First-principles data

compound, space group, functional, result
hafnium trichloride, P6₃/mcm, r2SCAN+rVV10, interband ε2 (3 eV) 0.11; interband ε2 (5 eV) 0.13
Ca2VN3, Cmce, r2SCAN shifted to the HSE06 gap, refractive index at 589 nm (along a) 2.85; refractive index at 589 nm (along b) 2.72; refractive index at 589 nm (along c) 2.77
K3NpCl7, Cm, r2SCAN+rVV10, distance to the next valence band of its spin 0.00 eV; distance to the valence top of the other spin 0.31 eV
CaNi₁₂B₆, R-3m, DFT (r2SCAN), field gradient Vzz (Ca) -0.97 ×10²¹ V/m²; field gradient's asymmetry (Ca) 0.00; quadrupole coupling size (Ca) 0.953 MHz; highest NQR line (Ca) 0.204 MHz; field gradient Vzz (B) 0.61 ×10²¹ V/m²; field gradient's asymmetry (B) 0.34
BaPaBr₆, C2/m, r2SCAN+rVV10, nearest neighbours (Pa–Br) 2.78 Å; nearest neighbours (Ba–Br) 3.19 Å
La₃Ga₈Al₃, Immm, DFT (r2SCAN), mean Bader charge (La) 1.32 e; mean Bader charge (Ga) -0.63 e; mean Bader charge (Al) 0.36 e
Sc₂Po₃, C2/m, r2SCAN+rVV10, volume 31.9 Å³/atom
KTlMnBr₄, P2₁/m, r2SCAN+U+rVV10, electron mass (at 7° from the normal to the ab plane) 0.88 m_e; electron mass (at 7° from a) 1.2 m_e; electron mass (along b) 1.4 m_e